DFT results

clean (0001) facet of Ru, reaction HfCl4 → HfCl3* + Cl* at a full inhibitor layer of iodoethane (bound by EtI → C2H4* + I* + ½ H2; 2.5 per nm²), less one molecule per cell,, surface cell area 1.57 nm², p = 10 Pa
functional: transition-state theory on r2SCAN+rVV10
remark: not checked against measurements; from a constrained structure, not a true saddle; with estimated vibrations
E_a(from adsorbed state, 250 °C) in the Arrhenius rate law: 0.59 eV
log10(A / s⁻¹) for the reaction from the adsorbed state at 250 °C: 13.1
log10 of the forward rate constant from the adsorbed state (s⁻¹) at 250 °C: 7.5
base-10 logarithm of the reverse rate coefficient in s⁻¹ at 250 °C: 7.9
log10(r_fwd / s⁻¹) per site at 250 °C, reverse reaction neglected: 4.1

Ge(100)-(2×1), with one H on each dimer atom, full inhibitor layer of (dimethylamino)trimethylsilane (bound by SiMe3(NMe2) + H* → SiC3H9* + C2H7N), 1.28 nm² cell, 3.1 molecules per nm²
functional: rev-vdW-DF2//r2SCAN+rVV10
remark: r2SCAN+rVV10 missed its lab check on layers' densities and losses; the full layer is unfavourable at 200 °C and 100 Pa; this layer may not form
reaction energy per molecule, averaged over the layer: 0.07 eV
re-adsorption reaction energy of the least strongly bound molecule: 0.41 eV

clean TiN(100) versus amorphous SiO2 with a surface OH density of 4.1 per nm², initial uptake of ZrCl4 with no inhibitor, at 10 Pa precursor
functional: transition-state theory on optB88-vdW//r2SCAN+rVV10 (no better than guessing on published processes)
remark: r2SCAN+rVV10 missed its lab check on sticking probabilities; first steps on ideal surfaces, not a film's selectivity; one patch of a glass that a learned potential made; the slab has a lower form; this approach missed its lab check on selectivity; uptake on TiN(100) may be too high
orders of magnitude in uptake-rate ratio, TiN(100) over SiO2, at 150 °C: 0.0
orders of magnitude in uptake-rate ratio, TiN(100) over SiO2, at 250 °C: 0.0
orders of magnitude in uptake-rate ratio, TiN(100) over SiO2, at 350 °C: 0.1

gaseous NbFCl, name: chlorofluoroniobium
functional: ωB97M-V//ωB97X-D3(BJ)
remark: the doublet is spin-contaminated, so the true gap may differ much
electronic energy difference E(doublet) − E(quartet): 0.55 eV